First-principles data

Compound & Case & Theory & Remark & Effective phonon energy ħΩ in charge state +1, along the +1/0 configuration coordinate [meV] & Reorganisation energy λ for q = 0, starting at the q = +1 equilibrium geometry [eV] & HR factor, q = 0, starting at the q = +1 geometry & Effective phonon energy ħΩ in charge state 0, along the +1/0 configuration coordinate [meV] & Emission bandwidth at 0 K for electron capture by a center of charge +1 [eV] \\
\hline
baddeleyite-type hafnium(IV) oxide & substitutional Si on the Hf site, M_tot = 1 μ_B at q = +1, M_tot = 0 μ_B at q = 0 & r2SCAN & such values missed their lab check & 24 & 1.31 & 37 & 31 & 0.59 \\